We ran r2SCAN+rVV10 on Cu₂ZnTiS₄ (space group P-42m) and found that its E_form is -0.81 eV atom⁻¹.
When NaAlTe₂ (space group R-3m) is calculated with r2SCAN+rVV10, the E_form is -0.74 eV atom⁻¹.